DFT results

1. amorphous SiO2 with 1.4 × 10¹⁴ free OH groups/cm², etch step (*O)3SiF + HF(g) → (*O)2SiF2 + *OH (HF breaking the Si-O back bond), cleavage of the 1.65 Å bond of the Si initially coordinated by F at 1.58 Å and O at 1.63, 1.63 and 1.65 Å, cell area 1.45 nm²: HSE06-D3(BJ)//r2SCAN+rVV10 with a ωB97M-V cluster correction (remark: r2SCAN+rVV10 missed its lab check on barriers; one patch of a glass that a learned potential made; one site of one small amorphous model; other bonds change too; the surface is metastable, as it has a lower form) energy barrier from the adsorbed reactants to the transition state 1.37 eV, E(TS) − E(separated reactants) 0.81 eV, backward barrier 2.88 eV
2. amorphous HfO2 with 6.7 OH/nm², reaction [C5H7O2]* + Hf(NEtMe)4 → NEtMe* + [C5H7O2]Hf(NEtMe)3* (Hf(NEtMe)4 = tetrakis(ethylmethylamido)hafnium) at a full inhibitor layer of acetylacetone (enol) (bound by Hacac + OH* → C5H7O2* + H2O; 3.3 per nm²), less one molecule per cell,, surface cell area 1.19 nm²: optB88-vdW//r2SCAN+rVV10 (remark: not checked against measurements; crowded by its periodic images; from a constrained structure, not a true saddle; one patch of a glass that a learned potential made) Ea from the adsorbed state 2.36 eV
3. amorphous Si3N4, surface groups: 4.3 NH2/nm² + 4.3 NH/nm², reaction pyrrole → NC4H4* + H* (by N-H scission, opening one of the surface's Si-N bonds), surface cell area 1.16 nm²: HSE06-D3(BJ)//r2SCAN+rVV10 (remark: r2SCAN+rVV10 missed its lab check on barriers; a lower path may exist; its edge-sharing tetrahedra may be unusually reactive; one patch of a glass that a learned potential made; the slab has a lower form) Ea from the adsorbed state 1.56 eV, apparent barrier (transition state vs. separated reactants) 0.70 eV
4. otherwise H-covered Si(001)-2×1 with rebonded SB steps, reaction SiH2Cl2(g) → SiHCl2* + H* (dissociative adsorption) at the two atoms of the upper terrace's last dimer (bare Si and bare Si), 4.73 nm² cell: rev-vdW-DF2//r2SCAN+rVV10 (remark: r2SCAN+rVV10 missed its lab check on barriers) activation barrier from the adsorbed state 0.21 eV, apparent activation energy (TS relative to the separated reactants) -0.11 eV, reverse activation barrier Ea(rev) 2.10 eV, overall barrier height, largest energy difference between any state and a later, higher one 0.21 eV
5. adsorbate-free Ge(001)-(2×1) strained biaxially by −3.0% in the surface plane, reaction BH3(g) → BH2* + H* (dissociative adsorption) at the two atoms of one dimer (bare Ge and bare Ge), 2.41 nm² supercell: rev-vdW-DF2//r2SCAN+rVV10 (remark: r2SCAN+rVV10 missed its lab check on barriers) activation barrier from the adsorbed state 0.19 eV, apparent activation energy (TS relative to the separated reactants) -0.97 eV
6. clean (110) facet of W, reaction CH3S* → CH3* + S* at a full inhibitor layer of methanethiol (bound by MeSH → CH3S* + ½ H2; 8.1 per nm²), surface cell area 1.48 nm²: r2SCAN+rVV10 (remark: this method missed its lab check on layers' densities and losses; a higher saddle may lie on the way; other bonds change too) Ea 0.82 eV
7. stepped (0001) surface of 4H-SiC (bilayer step height), all other surface sites capped by H, reaction C3H8(g) → CH(CH3)2* + H* (dissociative adsorption) at two neighbouring atoms of a step's edge (bare C and bare C), 2.62 nm² supercell: r2SCAN+rVV10 (remark: this method missed its lab check on barriers; a spin crossing wasn't calculated) activation barrier from the adsorbed state 0.58 eV, apparent activation energy (TS relative to the separated reactants) 0.32 eV, reverse activation barrier Ea(rev) 2.31 eV, overall barrier height, largest energy difference between any state and a later, higher one 0.58 eV
8. O-precovered Ru(0001) (θ = 0.25 ML, hcp hollows, 2×2 structure), reaction BuSH → SBu* + H* (by S-H scission, on the surface's metal atoms; BuSH = butanethiol), surface cell area 1.01 nm²: RPBE//r2SCAN+rVV10 (remark: r2SCAN+rVV10 missed its lab check on barriers) Ea from the adsorbed state 0.78 eV, apparent barrier (transition state vs. separated reactants) 0.43 eV
9. clean TiN(100), reaction [CH3O]* + Hf(NMe2)4 → NMe2* + [CH3O]Hf(NMe2)3 (Hf(NMe2)4 = tetrakis(dimethylamido)hafnium) at a full inhibitor layer of trimethoxy(propyl)silane (bound by Si(nPr)(OMe)3 → SiC5H13O2* + CH3O*; 1.7 per nm²), surface cell area 1.78 nm²: r2SCAN+rVV10 (remark: not checked against measurements; an unconfirmed saddle; its electronic state is in doubt) Ea from the adsorbed state 1.02 eV
10. hydroxylated α-Al2O3(0001), with 15.3 bridging OH per nm², reaction (O)2AlMe* + H2O → (O)2Al(OH)* + CH4 (co-reactant's ligand exchange; following O-H* + AlMe3 → O-AlMe2* + CH4 and then O-H* + O-AlMe2* → (O)2AlMe* + CH4; the grafted Al is bonded to one Al, two O and one OH of the surface), 1.37 nm² cell: rev-vdW-DF2//r2SCAN+rVV10 (remark: r2SCAN+rVV10 missed its lab check on barriers; a higher saddle may lie on the way) activation barrier from the adsorbed state 1.22 eV, apparent activation energy (TS relative to the separated reactants) 0.58 eV, activation energy of the reverse reaction starting from the adsorbed products 1.57 eV
11. H-terminated Si(001)-(2×1), reaction H* + H* → H2(g) (recombinative desorption) at neighbouring atoms of two dimers in one row (Si-H and Ge-H), 2.36 nm² supercell: rev-vdW-DF2//r2SCAN+rVV10 (remark: r2SCAN+rVV10 missed its lab check on barriers) Ea 1.72 eV, activation energy of the reverse reaction starting from the adsorbed products -0.07 eV, energetic span of the reaction path, desorption included (largest rise from any state to a later one) 1.89 eV
12. hydroxylated m-ZrO2(-111) with 4.5 bridging OH/nm², reaction MoO2Br2 → MoO2Br* + Br*, surface cell area 1.33 nm²: r2SCAN+rVV10 (remark: this method missed its lab check on barriers; an approximate top, which may be no true saddle; an unconfirmed saddle; includes a rearrangement of the surface; the adsorbed molecule has a nearly broken bond) Ea from the adsorbed state 0.07 eV
13. amorphous InGaZnO4 with 6.9 OH per nm², reaction O-H* + O-W(NtBu)2(NMe2)* → (O)2W(NtBu)2* + HNMe2 (later ligand exchange; following O-H* + W(NtBu)2(NMe2)2 → O-W(NtBu)2(NMe2)* + HNMe2; the grafted W is bonded to one O and one OH of the surface), 1.16 nm² cell: HSE06-D3(BJ)//r2SCAN+rVV10 (remark: r2SCAN+rVV10 missed its lab check on barriers; one patch of a glass that a learned potential made) Ea 1.12 eV, activation energy of the reverse reaction starting from the adsorbed products 0.41 eV
14. clean (110) facet of Mo, reaction C6H17N2Si* + H2O → SiMe2(NMe2)2 + OH* at a full inhibitor layer of bis(dimethylamino)dimethylsilane (bound by SiMe2(NMe2)2 → SiC6H17N2* + ½ H2; 2.0 per nm²), surface cell area 1.54 nm²: rev-vdW-DF2//r2SCAN+rVV10 (remark: r2SCAN+rVV10 missed its lab check on layers' densities and losses; includes a rearrangement of the surface) Ea from the adsorbed state 0.58 eV
15. clean (0001) facet of Co, reaction HfI4 → HfI3* + I*, surface cell area 0.84 nm²: r2SCAN+rVV10 (remark: this method missed its lab check on barriers) Ea from the adsorbed state 0.36 eV, apparent barrier (transition state vs. separated reactants) -3.99 eV
16. bare Cu(111), reaction CF3COOH → O2CCF3* + H*, 0.88 nm² cell: optB88-vdW//r2SCAN+rVV10 (remark: r2SCAN+rVV10 missed its lab check on barriers) Ea from the adsorbed state 0.54 eV, apparent barrier (transition state vs. separated reactants) 0.08 eV
17. diamond(111), with one H on each top C atom, reaction C-H* + MoO2Cl2 → C-MoO2Cl* + HCl (ligand exchange on a hydrogen-ended surface), 0.88 nm² supercell: rev-vdW-DF2//r2SCAN+rVV10 (remark: not checked against measurements) activation barrier from the adsorbed state 3.52 eV, apparent activation energy (TS relative to the separated reactants) 3.19 eV, activation energy of the reverse reaction starting from the adsorbed products 1.77 eV, energetic span of the reaction path, desorption included (largest rise from any state to a later one) 3.52 eV
18. monolayer WS2, etch step Cl2(g) → Cl (held as an anion, near the surface but with no covalent bond to it) + Cl (on 1 S) (Cl2 breaking its Cl-Cl bond), 1.39 nm² supercell: rev-vdW-DF2//r2SCAN+rVV10 (remark: not checked against measurements) intrinsic activation energy (relative to the adsorbed reactant) 1.35 eV, energy of the transition state relative to the isolated reactants 1.09 eV, barrier height for the reverse reaction 0.03 eV, maximum energy climb along the reaction path, from any state to a later one 1.35 eV
19. Cu2O(100) with 5.6 bridging OH per 100 Å² (model for the native oxide on copper), reaction O-H* + HfCp(OMe)3 → O-Hf(C5H5)(OMe)2* + MeOH (HfCp(OMe)3 = (cyclopentadienyl)trimethoxohafnium), surface cell area 1.43 nm²: r2SCAN+rVV10 (remark: this method missed its lab check on barriers) Ea from the adsorbed state 0.25 eV, apparent barrier (transition state vs. separated reactants) -1.13 eV
20. strained Si0.75Ge0.25(001)-(2×1):H, lattice-matched in plane to Si (−1.0%), with the reaction site excluded from the H coverage, reaction Cl* + H* → HCl(g) (recombinative desorption) at the two atoms of one dimer (Ge-Cl and Ge-H), 2.36 nm² supercell: ωB97M-V//r2SCAN+rVV10 with a CCSD(T) cluster correction (remark: r2SCAN+rVV10 missed its lab check on barriers; one random arrangement of the alloy) Ea 2.01 eV, activation energy of the reverse reaction starting from the adsorbed products 0.10 eV, energetic span of the reaction path, desorption included (largest rise from any state to a later one) 2.15 eV
21. bare GaN(10-10), reaction HfCl4 → HfCl3* + Cl* (dissociative adsorption), 0.99 nm² cell: HSE06-D3(BJ)//r2SCAN+rVV10 (remark: r2SCAN+rVV10 missed its lab check on barriers) activation barrier from the adsorbed state 0.34 eV, apparent activation energy (TS relative to the separated reactants) -4.03 eV, reverse activation barrier Ea(rev) 0.01 eV